Calculated properties

Task: estimate the DFT (r2SCAN) result for weissbergite (S₂SbTl).
Answer: energy of formation -0.4 eV per atom

Q: What does DFT (r2SCAN) give for F₁₀Pd₃ (space group C2/m, No. 12)?
A: The energy of formation is -1.4 eV per atom.

Q: What does r²SCAN+rVV10 give for Ag₂Cs₂GeS₄ (space group Fddd, No. 70)?
A: The energy of formation is -0.7 eV per atom.

Q: What does DFT (r2SCAN) give for O₆OsSbSr₂ (space group P2₁/c, No. 14)?
A: The energy of formation is -2.0 eV per atom.